## LiBr (lithium bromide), ultrathin sheet
revTPSS results
ionization energy: 7.41 eV

## SbP (antimony phosphide), ultrathin sheet
LDA results
ionization energy: 4.31 eV

## VSSe, ultrathin sheet, in-plane strain: +1%, biaxial
PBE+U results
remark: doubtful
ionization energy: 6.43 eV

## SnCdSe2, ultrathin sheet
HSE06@PBE results
remark: doubtful
ionization energy: 5.87 eV

## ZrS2 (zirconium(IV) sulfide), ultrathin sheet, in-plane strain: +2%, biaxial
r²SCAN results
ionization energy: 6.93 eV

## CdGeCl6, ultrathin sheet
SCAN results
ionization energy: 8.15 eV

## ZrSSe, ultrathin sheet, lattice parameters set to PtSSe values
PBEsol results
ionization energy: 5.58 eV

## P2SeS2, ultrathin sheet
PBEsol results
ionization energy: 5.98 eV

## AuBr (gold monobromide), ultrathin sheet, in-plane strain: -1%, biaxial
PBE0@PBE results
ionization energy: 6.37 eV

## Sb2STe2, ultrathin sheet, in-plane strain: +2.4%, biaxial
PW91 results
ionization energy: 5.39 eV

## MoSTe, ultrathin sheet, in-plane strain: +3%, biaxial
PBE results
remark: doubtful
ionization energy: 4.29 eV

## HfZrSiGeTe8, ultrathin sheet, uniaxial strain of +2% parallel to the shortest primitive vector, no Poisson relaxation
revPBE results
ionization energy: 4.81 eV

## SnSSe, ultrathin sheet
LDA results
remark: doubtful
ionization energy: 6.48 eV

## NiSbS3, ultrathin sheet
HSEsol results
remark: doubtful: a missing or small moment may come from starting with too little spin, or none
ionization energy: 5.49 eV

## SnBiSbTe4, sheet
HSE06@PBE results
remark: doubtful
ionization energy: 4.90 eV

## ordered In0.75Ga0.25Te, ultrathin sheet
PBEsol results
remark: doubtful
ionization energy: 5.48 eV

## In4TeSeS2, ultrathin sheet
HSE06@PBE results
remark: doubtful
ionization energy: 6.32 eV

## ScAsSe2Te, ultrathin sheet
PBE results
remark: doubtful
ionization energy: 4.60 eV

## MoTe2 (molybdenum ditelluride), ultrathin sheet, in-plane strain: +4%, biaxial
LDA results
ionization energy: 5.34 eV

## As2Te3 (arsenic tritelluride), ultrathin sheet, uniaxial strain εxx = +0.75%, x ∥ shortest lattice vector
HSE06 results
ionization energy: 5.02 eV

## NiBr2, sheet
HSE06 results
ionization energy: 7.17 eV

## In5GaTe6, ultrathin sheet
PBEsol results
ionization energy: 5.47 eV

## GeSb2Se4, sheet, -0.75% biaxial strain in its plane
LDA results
remark: doubtful
ionization energy: 5.70 eV

## Ga2TeSe, sheet, +3% biaxial strain in its plane
HSE06 results
remark: doubtful
ionization energy: 6.16 eV

## ordered MoSe0.5S1.5, ultrathin sheet, uniaxial strain εxx = -1.2%, x ∥ shortest lattice vector
PBE results
remark: doubtful
ionization energy: 5.54 eV

## ordered WSe0.5S1.5, ultrathin sheet
r2SCAN+rVV10 results
remark: doubtful
ionization energy: 5.53 eV

## ZrPtS2Se2, sheet
LDA results
remark: doubtful
ionization energy: 5.84 eV

## SnSe (tin monoselenide), ultrathin sheet
PBE results
ionization energy: 4.39 eV

## MoSSe, ultrathin sheet
HSE06@PBE results
remark: doubtful
ionization energy: 5.39 eV

## BeSiCTe, ultrathin sheet
r²SCAN results
remark: doubtful
ionization energy: 4.94 eV

## SnPtS4, sheet
PBEsol results
ionization energy: 6.04 eV

## Sc2Se2Te, sheet
rSCAN results
ionization energy: 5.94 eV